DFT results

1. Ca4PdAg3 (P4/mmm): r2SCAN meta-GGA average QTAIM atomic volume of Ca 14.7 Å^3, average QTAIM atomic volume of Pd 32.1 Å^3, average QTAIM atomic volume of Ag 34.0 Å^3
2. TiMnAs (P-62m, No. 189): r2SCAN meta-GGA average QTAIM atomic volume of Ti 10.8 Å^3, average QTAIM atomic volume of Mn 12.8 Å^3, average QTAIM atomic volume of As 20.4 Å^3